Computed values

We ran r2SCAN+rVV10 on the band of the Hf-O stretch of O bonded to Hf and Zr (mixed with the Zr-O stretch of O bonded to Hf and Zr; one mode per cell) at the reacting site after the step Zr-O-H* + HfCl4 → Zr-O-HfCl3* + HCl (earlier: ZrCl4 binds at O-H and loses Cl as HCl, then H2O replaces the grafted group's Cl with OH, releasing HCl (three times)) on α-cristobalite SiO2(101) surface with 4.9 single silanol groups per nm² (1.6 nm² supercell) (remark: such values missed their lab check in r2SCAN+rVV10; the product may have lower forms; less sure, as it couples to atoms that were held) and found that its harmonic wavenumber is 624 cm-1.